DFT results

compound  space group  method  computed bandgap [eV]
tetragonal BaO₂  I4/mmm  HSE06  3.84
Bi₂Se₆Sn₃  R3̄m  HSE06  0.38
O₄PbZr  P2/c  HSEsol  3.57
Cl₅Cs₃Li₂  Imm2  HSE06  6.73